MS-B86bl gives Rb2Cu2HfTe4 (C2/m) a density of electronic states g(E) within roughly 0.2 eV on either side of the Fermi level of 0.110 states/eV per atom. DFT-r2SCAN predicts that Mg2Hf4CN (P-3m1) has a density of electronic states g(E) within roughly 0.2 eV on either side of the Fermi level of 0.455 states/eV per atom. MN12-SX predicts that Hf2NbSe2Te4 (P3m1) (+1.5% biaxial strain in the (0001) plane) has a density of electronic states g(E) within roughly 0.2 eV on either side of the Fermi level of 0.261 states/eV per atom. revTPSS predicts that YIr2Si2 (P4/nmm) has a density of electronic states g(E) within roughly 0.2 eV on either side of the Fermi level of 0.502 states/eV per atom. DFT (LDA) gives ZrMo3 (Immm) (on the lattice of TiMo3) a density of electronic states g(E) within roughly 0.2 eV on either side of the Fermi level of 0.574 states/eV per atom and an average vF of 6.668 10⁵ m/s. v2-sregTM predicts that TcF6 (R-3) (at 4 GPa) has a density of electronic states g(E) within roughly 0.2 eV on either side of the Fermi level of 1.490 states/eV per atom. DFT (LDA) gives Cu4NiSn (C2) a density of electronic states g(E) within roughly 0.2 eV on either side of the Fermi level of 0.391 states/eV per atom. DFT-HSE06 predicts that TaPt6Ge (P4/mmm) has a density of electronic states g(E) within roughly 0.2 eV on either side of the Fermi level of 0.398 states/eV per atom. DFT-HSE06 predicts that CaAg2Ge2 (I4/mmm) has a density of electronic states g(E) within roughly 0.2 eV on either side of the Fermi level of 0.245 states/eV per atom. DFT-HSE06 predicts that Ni2Se (Cmcm) (+2% uniaxial strain along [001]) has a density of electronic states g(E) within roughly 0.2 eV on either side of the Fermi level of 0.502 states/eV per atom. DFT (LDA) gives Nb2CoSb (P21/m) a density of electronic states g(E) within roughly 0.2 eV on either side of the Fermi level of 1.016 states/eV per atom, a spin polarisation near the Fermi level of -4.11 % and a largest local spin magnetic moment μ_spin of 0.452 μ_B. DFT-r2SCAN gives Mn2Fe3Al (P4/mmm) (on the lattice of Ti2Fe3Al) a density of electronic states g(E) within roughly 0.2 eV on either side of the Fermi level of 0.943 states/eV per atom, a spin polarisation near the Fermi level of -57.16 % and a largest local spin magnetic moment μ_spin of 3.224 μ_B. SOGGA predicts that RuNiPtTi (F-43m) has a density of electronic states g(E) within roughly 0.2 eV on either side of the Fermi level of 1.434 states/eV per atom, an average vF of 1.783 10⁵ m/s, a spin polarisation near the Fermi level of 1.25 % and a largest local spin magnetic moment μ_spin of 0.548 μ_B. DFT-PBEsol gives hexagonal FeGe (P6/mmm) (+0.8% uniaxial strain along [11-20]) a density of electronic states g(E) within roughly 0.2 eV on either side of the Fermi level of 0.804 states/eV per atom, a spin polarisation near the Fermi level of -56.27 %, a largest local spin magnetic moment μ_spin of 1.391 μ_B, an energy relative to the unstrained structure of 0.618 meV per atom and an applied uniaxial stress (σ > 0 for tension) of 1.728 GPa. When unstrained FeGe (hexagonal, P6/mmm) is measured, the ordered moment is 1.67 μB (for Fe, 4.2 K). r2SCAN+D3(BJ)-ATM+SOC predicts that Ta2MoS5Se (Cm) (+3% shear strain between [100] and [010]) has a density of electronic states g(E) within roughly 0.2 eV on either side of the Fermi level of 0.579 states/eV per atom. WC predicts that Ag3GaTe4 (I-42m) has a density of electronic states g(E) within roughly 0.2 eV on either side of the Fermi level of 0.655 states/eV per atom.